First-principles data

DFT (r2SCAN) gives argentic oxide (AgO) in P42/mmc a bulk modulus K of 119 GPa. DFT-PBEsol predicts that SrMg2PAs in I4mm has a bulk modulus K of 47 GPa. PET-OMAD-S (machine-learned potential) predicts that GaAlPBi in Pmm2 has a bulk modulus K of 56 GPa. rVV10 gives ZrAuF6 in P-1 a bulk modulus K of 27 GPa. rVV10 gives HfSnSe2Te2 in P-3m1 a bulk modulus K of 29 GPa. hybrid DFT (HSE06) predicts that MgZrAuZn in F-43m has a bulk modulus K of 106 GPa. hybrid DFT (HSE06) gives ScAgSi in P-6m2 a bulk modulus K of 104 GPa. SevenNet-l3i5 (machine-learned potential) predicts that SrRuRhP2 in I-4m2 has a bulk modulus K of 84 GPa. hybrid DFT (HSE06) gives MgHfRuPt in F-43m a bulk modulus K of 181 GPa. MACE-MPA-0 (machine-learned potential) predicts that Cs2NaAuO in P4/mmm has a bulk modulus K of 17 GPa. DFT-PBEsol gives Nb4CN in P-3m1 a bulk modulus K of 243 GPa. DFT-PBEsol gives KYTe2 in P-3m1 a bulk modulus K of 30 GPa. HISS gives MnPtBr6 in R-3 a bulk modulus K of 31 GPa. DFT-PBEsol predicts that LaZn2GaAl in Imm2 has a bulk modulus K of 83 GPa. hybrid DFT (HSE06) gives CaCo3SnGe in P-6m2 a bulk modulus K of 121 GPa. MACE-MPA-0 (machine-learned potential) predicts that La2ScInO in P4/mmm has a bulk modulus K of 71 GPa. MACE-MPA-0 (machine-learned potential) gives Sr4Ir2Pt2CN3 in Fmmm a bulk modulus K of 83 GPa. optB88-vdW predicts that LiMg2AlSe4 in I-4 has a bulk modulus K of 43 GPa. DFT-PBEsol predicts that SnSi13 in R3m has a bulk modulus K of 87 GPa. hybrid DFT (HSE06) predicts that La3FeSb in P4mm has a bulk modulus K of 47 GPa. PET-MAD-S 1.6 (machine-learned potential) predicts that Ga5B3Sb8 in R3m has a bulk modulus K of 62 GPa. DFT-PBEsol gives Zr5ScC3 in Cm a bulk modulus K of 121 GPa. DFT (r2SCAN) predicts that Zr3CuZn2 in P4/mmm has a bulk modulus K of 116 GPa. PET-OMat-S (machine-learned potential) predicts that ZrAuGa in P63/mmc has a bulk modulus K of 116 GPa.